Simulation summary

formula & space group & case & functional & remark & result \\
\hline
monoclinic HfO2 & P21/c & Sr on Hf's site next to interstitial Li, charge 0, spin 1/2, about C1 symmetry, nucleus: O with 3 Hf at 2.03 to 2.13 Å, 2.77 Å from the atom with the most spin & hybrid DFT (HSE06) & this charge is never the stable one & ¹⁷O HFC principal value A$_{ii}$ (lowest in magnitude) -0.16 MHz; oxygen-17 hyperfine interaction tensor eigenvalue with the middle absolute value -0.27 MHz; principal component of A(¹⁷O) with the largest absolute value -10.1 MHz; A$_{iso}$^core(¹⁷O) 2.56 MHz \\
CH$_{2}$NH$_{2}$/Pt(111) & - & - & RPBE//rev-vdW-DF2 & the same calculation in rev-vdW-DF2 missed its lab check & E$_{form}$ (ref. CH$_{4}$(g), NH$_{3}$(g), H$_{2}$(g)) 0.98 eV \\
(0001) surface of β-Si$_{3}$N$_{4}$ terminated by NH$_{2}$ (6.0 nm⁻²) and NH (6.0 nm⁻²) & - & etch step (*N)2SiF2 + PF3(g) → (*N)SiF3 + *N(PF2) (PF3 breaking the Si-N back bond; once the site has reacted with 1 HF; the site also has a dative bond to *NH2), periodic slab with a lateral area of 1.50 nm² & rev-vdW-DF2//r2SCAN+rVV10 & r2SCAN+rVV10 missed its lab check on barriers; other bonds change too & forward barrier from the adsorbed state 2.19 eV; saddle-point energy relative to the separated-reactant asymptote 1.80 eV; energy barrier for the reverse reaction, starting from an intermediate 1.35 eV \\
reaction H2O* + O* → 2 OH* on Si-terminated NbSi2(10-12) precovered with 13.7 O per nm² & - & simulation cell of 1.53 nm² in the surface plane & RPBE//rev-vdW-DF2 & the layer has a lower arrangement that the search missed; the surface itself rearranges; the layer rearranges into a higher form than its reference, and a lower one may exist; may include a further rebuilding of the surface; the barrier may be too low, as DFT didn't follow the whole path & coverage-induced shift of the transition-state energy from its clean-surface value, both relative to the gas phase -0.42 eV \\
F-43m GaP containing 7.7×10²⁰ cm⁻³ of Sn_Ga defects (3.12% of Ga sites) & - & neutral dopants arranged periodically, fixed undoped r2SCAN cell, without spin-orbit interaction & TASK on r2SCAN geometries & not checked against measurements & L-valley offset from the conduction band edge in the undoped material 0.232 eV; doping shift ΔE$_{L}$ − ΔE$_{c}$ of the CB valley at L relative to the band edge 0.035 eV; energy of the Γ valley above the CBM (undoped) 0.797 eV; conduction valley shift (E$_{Γ}$ − E$_{c}$)_doped − (E$_{Γ}$ − E$_{c}$)_undoped 0.032 eV \\
the reaction AlH(CH3)2* → Al(CH3)2* + H* on Al/Ir-terminated IrAl(110) precovered with 2.9 PF3 per nm² & - & 1.02 nm² cell & optB88-vdW//rev-vdW-DF2 & this method puts whole depositions too far uphill; a bond is so stretched that an adsorbate may be little more than its pieces & surface reaction energy ΔE, each adsorbate in its own cell -0.14 eV \\
tetragonal SnO$_{2}$ (tin(IV) oxide) & No. 136 & (110) cleavage, rutile-type, interlayer spacing 0.75 Å at the cleavage plane, O as the top layer of each surface & DFT (r2SCAN) & on a k-mesh that may miss the band edges & calculated band gap at a rigid opening of 1.4 Å 0.62 eV; calculated band gap at a rigid opening of 1.9 Å 0.56 eV; calculated band gap at a rigid opening of 2.6 Å 0.59 eV; calculated band gap at a rigid opening of 3.6 Å 0.63 eV \\
GaN(10-10) terminated by one NH$_{2}$ per top Ga and one H per top N, loaded with 6.1 HCl/nm² & - & removal of one surface atom as GaCl3(g), lateral cell area of 0.99 nm² & RPBE//r2SCAN+rVV10 & not checked against measurements; an upper bound & energy of removal at the most favourable site found, using surface ligands where any are needed 0.96 eV \\
fluorite calcium difluoride & - & H interstitial defect, charge +1, D2h symmetry, atom: the defect's H, with 2 F and 2 Ca as neighbours & DFT (r2SCAN) & - & Einstein frequency along the stiffest axis (all other atoms fixed) 1647 cm-1; Einstein wavenumber along the intermediate principal axis (all other atoms fixed) 1624 cm-1; lowest principal Einstein frequency of the atom with the rest of the lattice held fixed 980 cm-1 \\
H$_{3}$O⁺-promoted hydrolysis of the Si–N bond of the Si3N4 model cluster Si(OH)$_{3}$-NHSiH$_{3}$ in water & - & no explicit water beyond the model, etchant concentration 1 mol·L⁻¹, associative mechanism & ωB97M-V/SMD//B3LYP-D4 & this method missed its lab check; with so few waters the barrier may be far off; ωB97M-V's Si-N barriers are far below those from measured etch rates & effective activation Gibbs energy at 25 °C (maximum rise above the lowest preceding minimum, reactants included) 52.8 kJ/mol; log₁₀(k$_{TST}$/s⁻¹) per bond (25 °C, [etchant] = 1 M) 3.5; log10 k$_{Eyring}$ (second order, per bond, k in L mol⁻¹ s⁻¹, dilute limit, 25 °C) 8.8 \\
the transition state for diffusion of P into the Si-terminated tetragonal MoSi2(112) surface & - & 1.2 P atoms/nm², between its most stable site on the surface and that up to 2.15 Å deep & rev-vdW-DF2 & the saddle leads to a state with a displaced host atom & maximum displacement of the host atoms 1.40 angstrom; host-lattice strain energy 5.08 eV \\
clean Ir(111) & - & surface Ir atom (bonded to 9 Ir, and to C of the adsorbate; level with the adsorbate-free surface's top heavy atom) beside intact adsorbed (1,3-cyclohexadiene)(methylcyclopentadienyl)iridium, adsorbed at an areal density of 0.98/nm² & PBEsol ΔSCF on r2SCAN+rVV10 geometries & its lab check passed, but had no case like this; partly dissociated, with a bond stretched by over 18% & E$_{B}$(Ir 4f7/2) (E$_{F}$ = 0, calibrated to one experimental line) 60.52 eV; Ir 4f7/2 BE shift from the substrate signal -0.29 eV \\
ZrSiO4 & I41/amd & N on O's site next to N on O's site, charge -1, spin 1/2, about C1 symmetry, nucleus: N with 1 Si at 1.71 Å and 2 Zr at 2.16 to 2.26 Å, part of the defect and with the most spin & r2SCAN on HSE06 geometries & this charge is never the stable one & e²Qq/h (¹⁴N) 5.19 MHz; ∫(ρ↑ − ρ↓) dV over the atom's Voronoi cell 0.741 electrons \\
gas-phase oxidative addition RhCp + HBr → RhHCpBr & - & - & PBE0-D3(BJ)//ωB97X-D3(BJ) & the same calculation in ωB97M-V missed its lab check on transition metals' reaction enthalpies & heat of reaction ΔH at 298 K -209.0 kJ/mol \\
polar orthorhombic (Pca21) HfO2 with Na on 6.25% of the cation sites and compensating vacancies on 4.69% of the O sites & - & stress-free, one quasi-random Hf30Na2O61 cell & r2SCAN+rVV10 & not checked against measurements & bulk modulus (Voigt–Reuss–Hill average) 201 GPa; G$_{H}$ 91 GPa \\
(001)-oriented SrNbO$_{3}$/P4mm-KNbO$_{3}$/SrNbO$_{3}$ heterostructure with NbO$_{2}$-terminated electrodes under short-circuit boundary conditions & - & 17 cation planes thick, ending in KO, cubic perovskite SrNbO3 strained to fit the film, started as one domain, polarity named as it started & r2SCAN+rVV10 & not checked against measurements; the film split into two opposed domains, so its polarization and field are only means; sensitive to the k-mesh; carriers spilled into the film in r2SCAN+rVV10, so barriers and fields reflect a pinned band edge, not the interface; rough, as the potential in the film isn't linear & D (mid-film) 8.5 μC/cm2 \\
complex of In(CH$_{3}$)$_{3}$ with atomic bromine that precedes the gas-phase abstraction yielding In(CH$_{2}$)(CH$_{3}$)$_{2}$ and HBr & - & multiplicity: doublet & ωB97X-D3(BJ) & - & molar entropy at 298 K and 1 bar referenced to the isolated reactants -97.9 J/(mol K); indium–bromine interatomic distance for the additional bond joining the reactants 2.51 angstrom; In–Br Mayer BO (additional inter-reactant bond) 0.89; Hirshfeld fragment charge (first reactant) 0.33 e; sum of atomic spin populations over the first reactant 0.97 \\
amorphous Ga-Zn oxide (Ga:Zn = 1:5) & - & O atom (bonded to 4 Zn; 2.71 Å from the defect) at interstitial H (charge -1; as H on metal; nearest metals Zn at 1.6 Å, Zn at 1.8 Å, Zn at 3.1 Å, Zn at 3.2 Å and Ga at 3.3 Å) & DFT (r2SCAN) & not checked against measurements; a learned potential made the glass; usually not the lowest form at this charge; without the cell's charged background, about 0.2 eV higher per unit of positive charge; with the core hole its sign may differ & O 1s XPS binding energy shift (initial-state approximation) referenced to the mean of all O sites in the defect-free film 0.07 eV; initial-state ΔBE(O 1s) vs. the same atom without the defect -0.23 eV \\
α-aluminum(III) oxide & - & Pt interstitial defect, spin-polarized, total moment 1 μB at charge state -1 and 0 μB at charge state -2, not the lowest-energy structure but a metastable one at charge state -1 & hybrid DFT (HSE06) & one charge is never the lowest (negative U) & (-1/-2) thermodynamic transition level above the valence band edge 4.46 eV; (-1/-2) thermodynamic transition level below the conduction band edge 3.65 eV \\
a free-standing (101) film of 6 cation layers cut from anatase (I41/amd) TiO2 & - & 2×1 cell, bare, doped with 1 Be for Ti and 1 O vacancy per 39 Å² cell, dopants in the outermost cation layer & r2SCAN on r2SCAN+rVV10 geometries & the same calculation in r2SCAN+rVV10 missed its lab check & segregation energy per Be atom from the film center, negative if favored -0.959 eV per Be \\
SnSSe/ZrS$_{2}$ van der Waals bilayer sliding from AbC AbC to AbC BcA stacking, upper SnSSe layer with Se facing ZrS$_{2}$, S facing vacuum and Sn in between & - & stacking listed bottom to top, anions in uppercase, layers strained to a common in-plane lattice constant & DFT (LDA) & not checked against measurements & unit cell length a 3.650 angstrom; change in the electrostatic potential step (top vacuum minus bottom vacuum) -88.8 mV; switchable 2D sheet polarization (half the size of the change in dipole per area normal to the plane) 0.393 pC/m; barrier to interlayer sliding from the AbC AbC stacking order 26.46 meV per unit cell; interlayer sliding barrier per area (AbC AbC start) 2.293 meV Å⁻²; sliding activation energy out of AbC BcA stacking 2.65 meV per unit cell \\
otherwise clean Si0.25Ge0.75(001)-2×1 & - & band of the Si-Cl stretch of Cl bonded to Si (one mode per cell) at the reacting site before the step Cl* + H* → HCl(g) (at neighbouring atoms of two dimers in one row (Si-Cl and Si-H)), lateral cell size 2.5 nm² & rev-vdW-DF2 & - & average interatomic distance in the bonds that stretch 2.118 angstrom \\
HfO2/SiO2 on Si0.75Ge0.25(001) strained to Si & - & Si atom (bonded to 3 Si at 2.35 to 2.39 Å; 2.1 Å from the defect's centre; 3.0 Å into the Si0.75Ge0.25 from the Si0.75Ge0.25/SiO2 interface at the channel's upper face) at a Si vacancy (charge -2; 1.7 Å into the Si0.75Ge0.25 from the Si0.75Ge0.25/SiO2 interface at the channel's upper face) in a stack & HSE06 ΔSCF & atoms' shifts narrowly missed their lab check; one small model of the interface; the alloy is an ordered stand-in; atoms move off their sites; the frozen core made Si's shifts 12% too large in test molecules & Si 2p XPS chemical shift relative to the average binding energy inside defect-free Si$_{0.75}$Ge$_{0.25}$ -1.43 eV \\
NbN(100), starting from the clean surface, with 2.6 N per nm² each exchanged for 3 F & - & lateral cell area of 0.78 nm² & r2SCAN+rVV10 & from a provisional projection & initial mean ICOHP of intact Nb–N backbonds, surface Nb later bonded to 1 added F -3.78 eV; average Nb-N back-bond ICOHP after surface modification (unbroken bonds, surface Nb with 1 added F) -3.54 eV \\